{"formula": "O vacancy close to the Si(001)/HfSiO4 interface", "case": "a-HfSiO4 on the top Si(001) face, 0.8 Å into the HfSiO4 from interface 1, site coordination 2 Si", "xc": "TASK", "remark": "one site in one model; one charge is only metastable; a nearby site is lower; a lower state of another sort isn't counted; the same calculation in HSE06 missed its lab check", "transition level above valence band of Si (+1/0) [eV]": -1.10}